Computed values

Crystal	Symmetry	Method	Remark	E_f [eV atom⁻¹]
PtSnTe2S2	P-1	LDA	-	-0.37
FeNa2Br4	Cmmm	PBEsol	-	-1.15
SnAlTi6C2	Fm-3m	RPA@r2SCAN	-	-0.63
TlHg2CsSe4	I222	PET-MAD-S 1.6+D3(BJ) (machine-learned potential)	-	-0.55
W5NbTa3	Imm2	HSE06	-	-0.06
AgCu3Sc4O8	Imm2	PBEsol	-	-2.40
Ti3Mn2O8	C2/m	SOGGA	not the ground state; doubtful: it includes the strain energy of another functional's geometry	-2.53
BiCaKI6	P312	HSE06	-	-1.28